r²SCAN ΔSCF on r²SCAN+rVV10 geometries predicts that a C atom (in C7H12HfN; bonded to H, 2 C and Hf; one of 5 alike) of the adsorbed product of the step O-Hf(C5H5)(NMe2)2* + H2 → O-HfH(C5H5)(NMe2)* + HNMe2 (earlier: HfCp(NMe2)3 binds at O-H and loses NMe2 as HNMe2) on α-cristobalite SiO2(101) with 4.9 single silanols per nm² (coverage 0.61 per nm²) (remark: not checked against measurements; the product may have lower forms) has a C 1s chemical shift ΔEb against C with H, 2 C and Hf neighbours in HfCp(NMe2)3 vapour of 0.37 eV.
r²SCAN ΔSCF gives the complex formed by a Si antisite on the C site and an O atom occupying a C lattice site in 4H-CSi (4H polytype, charge 0, on the C site with 4 Si at 1.89 Å, atom: C with 4 Si at 1.91 to 1.92 Å, 3.1 Å from the defect) (remark: such values missed their lab check) a C 1s BE shift referenced to the same crystallographic site in the pristine host of 0.34 eV, a C 1s XPS chemical shift vs. the mean of all carbon sites in the defect-free crystal of 0.32 eV, an initial-state contribution to the C 1s core-level shift relative to the same site in the perfect crystal of 0.40 eV and a screening contribution to the C 1s binding-energy shift with respect to the corresponding site in the pristine crystal of -0.06 eV.
RPBE ΔSCF on r²SCAN+rVV10 geometries gives a C atom (in C9H15Pt; bonded to 3 H and Pt; 5.7 Å above the adsorbate-free surface's top heavy atom) of the adsorbed product of the step Pt(MeCp)Me3 → C9H15Pt* + H* (Pt(MeCp)Me3 dissociates at a C-H bond of the ring's methyl) on clean Pt(111) (adsorbed at a surface density of 0.94 × 10¹⁴ per cm²) (remark: not checked against measurements; the program warned about the relaxation's electronic state; the product may have lower forms; a charge-transfer final state, so the main line may lie higher) a C 1s XPS chemical shift vs. C bonded to 3 H and Pt in gas-phase (MeCp)PtMe3 (adsorbate-free surface work function added) of 0.14 eV.
PBEsol ΔSCF on r²SCAN+rVV10 geometries gives a C atom (bonded to H, C and N; 1.6 Å above the adsorbate-free surface's top heavy atom) of intact adsorbed imidazole on monoclinic ZrO2(-111) hydroxylated to 4.5 bridged OH groups/nm² (adsorbed at a surface density of 0.75 × 10¹⁴ per cm²) (remark: not checked against measurements) a core-level C 1s binding-energy shift (relative to C bonded to H, C and N in gaseous imidazole, 1.37 and 1.37 Å from its heavy neighbours) of -0.31 eV.